Computed values

compound  space group  system  functional  DOS within ~0.2 eV of E<sub>F</sub> [states/eV per atom]
La-Pd-Cu-Ga compound LaPdCuGa  R3m, #160  (11-20)-oriented surface, film 8.7 angstroms in thickness  HSE06  0.518